Simulation summary

Calculations on Pr<sub>2</sub>Fe<sub>4</sub>Ge<sub>5</sub> [Ibam, #72] with PBE yield an energy of formation of -0.18 eV/atom.